Calculated properties

## La8Zn (space group I4/mmm), (110) surface, 7.5 Å film
r2SCAN meta-GGA results
γ_surf: 0.73 J/m²

## BeCN2 (space group I-42d, tetragonal), (110) surface plane, 8.1 Å thick film
r2SCAN+D4 results
remark: doubtful: it includes the strain energy of another functional's geometry
γ_surf: 0.44 J/m²

## CoCu4Al5 (space group C2/m, monoclinic), (100) surface plane, 20.0 Å thick film
SevenNet-0 (machine-learned potential) results
γ_surf: 1.31 J/m²

## Tl2ReCl2Br4 (space group C2/m, monoclinic), (001) surface plane, 11.8 Å thick film
SCAN+rVV10 results
remark: not the ground state; doubtful: it includes the strain energy of another functional's geometry
γ_surf: 0.13 J/m²

## Ca2CuO3 (space group Immm, orthorhombic), (100) surface plane, 4.8 Å thick film
HSEsol results
remark: doubtful: it includes the strain energy of another functional's geometry
γ_surf: 1.81 J/m²

## avogadrite (KBF4), (100) surface plane, 8.6 Å thick film
PET-MAD-S 1.6+D3(BJ) (machine-learned potential) results
γ_surf: 0.34 J/m²

## AgCu7 (space group P4/mmm, tetragonal), (110) surface plane, 5.5 Å thick film
DFT-LDA results
remark: doubtful: it includes the strain energy of another functional's geometry
γ_surf: 2.06 J/m²

## Ba3LaS4 (space group P2/c, monoclinic), (110) surface plane, 11.1 Å thick film
DFT (PBEsol) results
γ_surf: 0.61 J/m²

## BiSO (space group I4/mmm, tetragonal), (100) surface plane, 3.9 Å thick film
HSEsol+SOC results
remark: doubtful: it includes the strain energy of another functional's geometry
γ_surf: 0.33 J/m²

## Co2Ni3Cu2 (space group I4mm, tetragonal), (100) surface plane, 3.7 Å thick film
DFT (PBEsol) results
γ_surf: 2.55 J/m²

## GaAlAsSb (space group Cm, monoclinic), (010) surface plane, 5.3 Å thick film
r2SCAN meta-GGA results
γ_surf: 0.19 J/m²

## CrAs2 (space group Cmc2_1, orthorhombic), (010) surface plane, 17.0 Å thick film
DFT-LDA results
remark: doubtful: it includes the strain energy of another functional's geometry
γ_surf: 1.25 J/m²

## MnPt3 (space group P6_3/mmc, hexagonal), (0001) surface plane, 6.7 Å thick film
DFT (PBEsol) results
γ_surf: 1.89 J/m²

## V3Cu (space group Cmmm, orthorhombic), (010) surface plane, 9.7 Å thick film
rMS-RPBEl results
remark: doubtful: it includes the strain energy of another functional's geometry
γ_surf: 2.38 J/m²

## Sr2Pd (space group I4/mcm, tetragonal), (101) surface plane, 12.7 Å thick film
DFT (PBEsol) results
γ_surf: 0.51 J/m²

## Bi3AsS3 (space group P2_1/m, monoclinic), (010) surface plane, 6.2 Å thick film
r2SCAN+D3(BJ) results
γ_surf: 0.72 J/m²

## TiNiSi (space group P-62m, hexagonal), (10-10) surface plane, 20.9 Å thick film
HISS results
remark: doubtful: it includes the strain energy of another functional's geometry
γ_surf: 2.88 J/m²

## Sc2AgGa2 (space group P4/mbm, tetragonal), (100) surface plane, 13.4 Å thick film
MACE-MPA-0 (machine-learned potential) results
γ_surf: 1.40 J/m²

## AmI2 (space group P2_1/c, monoclinic), (001) surface plane, 15.2 Å thick film
r2SCAN meta-GGA results
remark: doubtful: it includes the strain energy of another functional's geometry
γ_surf: 0.31 J/m²

## PdHg (space group P2_13, cubic), (001) surface plane, 10.4 Å thick film
r2SCAN meta-GGA results
γ_surf: 0.78 J/m²

## Ti (space group R-3m, rhombohedral), (11-20) surface plane, 5.8 Å thick film
MS1 results
remark: doubtful: it includes the strain energy of another functional's geometry
γ_surf: 2.01 J/m²
experiment: Ti (phase not stated): mean surface energy 1.7 J/m² (high temperature, printed temperature unit doubtful)

## ScAgSe2 (space group P212121), (001) surface, 6.5 Å film
r2SCAN meta-GGA results
γ_surf: 0.42 J/m²

## InAuAs2 (space group C2/m, monoclinic), (010) surface plane, 7.4 Å thick film
optB86b-vdW results
remark: doubtful: it includes the strain energy of another functional's geometry
γ_surf: 0.79 J/m²

## Cs2BaCd2Te4 (space group C2/m, monoclinic), (010) surface plane, 7.1 Å thick film
DFT (PBEsol) results
γ_surf: 0.41 J/m²